Simulation summary

GeMgNi (Pnma, #62), averaged over orientations, single crystal with fully diffuse surfaces by r²SCAN + a Boltzmann size-effect model (remark: not checked against measurements; its bulk resistivity comes from a calculation that missed its lab check) → thin-film resistivity at 295 K and 5 nm thickness 36.9 μΩ-cm, thin-film resistivity at 295 K and 10 nm thickness 28.8 μΩ-cm, thin-film resistivity at 295 K and 20 nm thickness 24.4 μΩ-cm, thin-film resistivity at 295 K and 50 nm thickness 21.8 μΩ-cm